Simulation summary

Q: What does DFT (PBEsol) give for AlCu6Ga (Pmm2, no. 25) (external pressure of 15 GPa)?
A: The lattice constant a is 4.076 Å, the lattice constant b is 5.012 Å, the lattice constant c is 4.335 Å, the density is 8.962 g/cm³, the mean distance to the nearest neighbour is 2.493 Å and the shortest distance from Cu to its first shell of neighbours is 2.491 Å.

Q: What does DFT (r2SCAN) give for C2NbSi2TiZr2 (Pmm2, no. 25)?
A: The lattice constant a is 3.127 Å, the lattice constant b is 5.969 Å, the lattice constant c is 6.602 Å, the density is 5.435 g/cm³, the mean distance to the nearest neighbour is 2.297 Å and the shortest distance from C to its first shell of neighbours is 2.146 Å.

Task: estimate the DFT (LDA) result for Bi2MgO6Ti (R3, no. 146) ((0001) biaxial strain, ε = +1.6%).
Answer: lattice constant a 5.611 Å, lattice constant c 13.48 Å, density 7.941 g/cm³, mean distance to the nearest neighbour 2.032 Å, shortest distance from O to its first shell of neighbours 1.890 Å and longest distance from O to its first shell of neighbours 2.404 Å

Task: estimate the DFT (r2SCAN) result for O6Pb2SnTi (P4/mmm, no. 123).
Answer: lattice constant a 4.021 Å, lattice constant c 7.994 Å, density 8.697 g/cm³ and mean distance to the nearest neighbour 2.140 Å

Q: What does DFT (PBE) give for GaO3Sc (R3c, no. 161) ((0001) biaxial strain, ε = -1%)?
A: The lattice constant a is 5.177 Å, the lattice constant c is 14.08 Å, the density is 4.960 g/cm³, the mean distance to the nearest neighbour is 1.970 Å, the shortest distance from Sc to its first shell of neighbours is 2.068 Å and the longest distance from Sc to its first shell of neighbours is 2.180 Å.

Task: estimate the DFT (PBE) result for RuNiAl2 (P4mm) (+1.5% uniaxial strain along [001]).
Answer: lattice constant a 2.986 Å, lattice constant c 17.46 Å, density 6.837 g/cm³, mean distance to the nearest neighbour 2.548 Å, shortest distance from Ru to its first shell of neighbours 2.544 Å and longest distance from Ru to its first shell of neighbours 3.094 Å

Task: estimate the DFT (r2SCAN) result for BaCsI3 (Pnma, no. 62) (uniaxially strained by -0.75% along [001]).
Answer: lattice constant a 9.345 Å, lattice constant b 5.348 Å, lattice constant c 20.26 Å, density 4.270 g/cm³, mean distance to the nearest neighbour 3.537 Å and shortest distance from Ba to its first shell of neighbours 3.418 Å
In the lab, BaCsI3 (phase not stated) shows a density of 4.8 g/cm³ (single crystal, Eu-doped).

Q: What does DFT (PBE) give for berlinite aluminum phosphate (P3121, no. 152)?
A: The lattice constant a is 5.062 Å, the lattice constant c is 11.17 Å, the density is 2.451 g/cm³ and the mean distance to the nearest neighbour is 1.574 Å.
In experiments on AlPO4 (P3121), a = 4.927, c = 10.918 Å (α-quartz structure, 173 K, diffraction) and the density is 2.58 g/cm³ (berlinite).